Calculated properties

Crystal & Space group & System & Theory & Result \\
\hline
CdZnTe$_2$ & Cm, no. 8 & (010) surface, 6.6 Å film & HSE06@PBE & ionization potential 5.7 eV \\
HfZr$_2$TiN$_4$ & Pmm2, no. 25 & - & r²SCAN & a-axis length 3.175 Å; cell parameter along the b axis 4.501 Å; lattice parameter c 6.358 Å \\
CsRbO$_2$ & Pmmn, no. 59 & - & r²SCAN & a-axis length 4.263 Å; cell parameter along the b axis 6.244 Å; lattice parameter c 21.89 Å; ρ 4.281 g/cm^3; ⟨d$_{NN}$⟩ 2.201 Å; average distance d$_{avg}$ from Cs to the 6 nearest atoms 2.986 Å \\
CuSn$_3$O$_4$ & Pmm2, no. 25 & v$_{Cu}^{×}$ defect, 32-atom cell, from the pure elements & PBE+D3(BJ) & formation enthalpy 0.4 eV \\
Mg$_3$B$_2$O$_6$ & Pnnm, no. 58 & H$_{i}^{×}$ defect, 44-atom cell & mBJ & total magnetic moment per cell 1 μB; maximum local spin moment 0.233 μB \\
NbMoSe4 & Cm & sheet, 2 layers & r2SCAN+D3(BJ) & E$_{vac}$ − E$_F$ 5.7 eV \\
Fe$_2$Co$_3$Al & P4/mmm, no. 123 & (110) surface, 6.1 Å film & GGA-PBE & surface energy 2.2 J m-2 \\
Zr$_4$VC$_5$ & R$\bar{3}$m, no. 166 & - & vdW-DF & DOS within ~0.4 eV of E$_F$ 0.281 states/eV per atom \\